RbEuGeS₄ (space group P2₁, #4) by r2SCAN+rVV10 → V/N 26.7 Å3/atom
Tl₂WF₆ (space group P2₁/c, #14) by r2SCAN+U → V/N 18.9 Å3/atom
YCrIn₅ (space group P4/mmm, #123) by r²SCAN → V/N 23.9 Å3/atom
HgTcO4Cl (space group C2/m) by r2SCAN+rVV10 → V/N 18.8 Å3/atom
Ni4Cu (space group I4/m) by r²SCAN → V/N 10.7 Å3/atom
MgCo₄In₆ (space group I4̄2m, #121) by r²SCAN → V/N 19.5 Å3/atom
Pt3SnSb5 (space group P2/m) by r²SCAN → V/N 23.7 Å3/atom
LaNiRhGaAs (space group P4/nmm, #129) by r²SCAN → V/N 17.9 Å3/atom
D023 TiAl3 (space group I4/mmm) by r²SCAN → V/N 15.6 Å3/atom
Ag5GaAl2 (space group Immm) by r²SCAN → V/N 17.1 Å3/atom
Pd₈Al₂B (space group C2/m, #12) by r²SCAN → V/N 14.1 Å3/atom
Rb₃SbAt (space group C2/m, #12) by r2SCAN+rVV10 → V/N 48.1 Å3/atom
Hf4AlC3 (space group P63/mmc) by r²SCAN → V/N 14.6 Å3/atom
MgCu₃Si₂ (space group Immm, #71) by r²SCAN → V/N 13.9 Å3/atom
Rb₂Tl₃OsO₆ (space group C2/m, #12) by r²SCAN → V/N 18.7 Å3/atom
CsCdP (space group P4/nmm, #129) by r2SCAN+rVV10 → V/N 29.0 Å3/atom